Calculated properties

* V13Ga3 [Amm2]: r2SCAN closest V–V contact distance 2.56 Å, first-neighbor distance r(V–Ga) 2.59 Å
* LuFeTeO6 [P-31c]: r2SCAN+U ΔHf -2.17 eV atom⁻¹